Calculated properties

- Fe5AlSi4 (P212121): r²SCAN calculated density 6.18 g/cm^3, decomposition energy ΔEd (compound minus competing phases) 39 meV per atom, atomisation energy per atom 4.82 eV per atom, N(EF) 0.49 per eV per atom
- trigonal Sn2SF2 (P-3m1): r²SCAN calculated density 5.14 g/cm^3, atomisation energy per atom 3.72 eV per atom
- orthorhombic PbRu2Er2 (Cmmm): PBEsol calculated density 11.30 g/cm^3, N(EF) 0.94 per eV per atom
- CsScS2 (R-3m): r2SCAN+rVV10 calculated density 3.94 g/cm^3, decomposition energy ΔEd (compound minus competing phases) -30 meV per atom, atomisation energy per atom 4.80 eV per atom
- CaCu (Pm-3m): r²SCAN calculated density 3.91 g/cm^3, atomisation energy per atom 2.98 eV per atom, N(EF) 0.738 per eV per atom; vs experiment: CaCu (α, Pnma): density = 3.52 g/cm³ (X-ray diffraction)
- Gd2RuPd (P4/mmm): r²SCAN calculated density 10.35 g/cm^3, decomposition energy ΔEd (compound minus competing phases) 36 meV per atom, atomisation energy per atom 5.16 eV per atom, N(EF) 0.36 per eV per atom
- CuSCN (P63mc): r2SCAN+rVV10 calculated density 3.04 g/cm^3, atomisation energy per atom 4.78 eV per atom; vs experiment: CuSCN (phase not stated): density = 2.846 g/cm³
- Pr3Pt2P (Cmmm): r²SCAN calculated density 9.14 g/cm^3, decomposition energy ΔEd (compound minus competing phases) 87 meV per atom, N(EF) 0.78 per eV per atom
- hexagonal Au2Ba (P6/mmm): r2SCAN+rVV10 calculated density 10.66 g/cm^3, atomisation energy per atom 4.06 eV per atom, N(EF) 0.28 per eV per atom
- SmNi4Sn (Cmmm): r²SCAN calculated density 9.13 g/cm^3, decomposition energy ΔEd (compound minus competing phases) 13 meV per atom, N(EF) 0.81 per eV per atom
- thiogallate-type Al2CdSe4: r2SCAN+rVV10 calculated density 4.48 g/cm^3, decomposition energy ΔEd (compound minus competing phases) -23 meV per atom, atomisation energy per atom 3.76 eV per atom; vs experiment: density = 4.54 g/cm³ (tetragonal, chalcopyrite type, calculated from X-ray cell)
- PbMg(CO3)2 (R-3): r²SCAN calculated density 5.03 g/cm^3, decomposition energy ΔEd (compound minus competing phases) -2 meV per atom, atomisation energy per atom 5.51 eV per atom